Calculated properties

formula	space group	system	functional	result
CsCrS2	Immm	no spin	TM	theoretical energy band gap 0.00 eV
CaSn2Te3	P-3m1	(0001)-plane biaxial strain: +2%	PET-OMat-S (machine-learned potential)	E(ε) − E(0) 4.488 meV/atom; mean in-plane stress (negative in compression) 1.058 GPa
Sc6HfZrO2	Cm	-	r2SCAN	cell volume per atom 19.0 A^3/atom
Ba3MnSb2O6	P-3m1	at 3 GPa	HSE06	theoretical energy band gap 0.00 eV